Calculated properties

- MgAl2Te3Se in P1, No. 1: r2SCAN+rVV10 shear modulus μ 17.9 GPa, tensile modulus 45.5 GPa, Poisson's ratio 0.27, mass density 4.21 g/cm³, B 33.2 GPa, elastic anisotropy index Aᵁ 1.3
- Mg5RhPt6 in Immm, No. 71: DFT (r2SCAN) shear modulus μ 69.5 GPa, tensile modulus 182 GPa, Poisson's ratio 0.31, mass density 12.6 g/cm³, B 156 GPa, elastic anisotropy index Aᵁ 0.78
- MgCl2·2H2O in C2/m: r2SCAN+rVV10 shear modulus μ 13.3 GPa, tensile modulus 34.4 GPa, Poisson's ratio 0.29, mass density 1.99 g/cm³, B 23.9 GPa, elastic anisotropy index Aᵁ 1.4
- Sr4RhO6 in R-3c, No. 167: DFT (r2SCAN) shear modulus μ 55.1 GPa, tensile modulus 141 GPa, Poisson's ratio 0.28, mass density 5.64 g/cm³, B 104 GPa, elastic anisotropy index Aᵁ 0.21